WPt (space group P4/mmm, #123), -3% [110] uniaxial strain by DFT-PBE (remark: without LO-TO splitting) => highest-frequency Γ mode without LO–TO splitting 162 1/cm
SnPb3S4 (space group Pm-3m), on the lattice of SnPb3Se4 by MACE-MPA-0 (machine-learned potential) => lowest q = 0 optical phonon frequency ν_opt (minus sign if imaginary) -138.1 1/cm